Computed values

* MoPt₂ in No. 71, +0.8% biaxial strain in the (100) plane: PET-OMat-S (machine-learned potential) (remark: without LO-TO splitting) highest optical phonon frequency at Γ 173 1/cm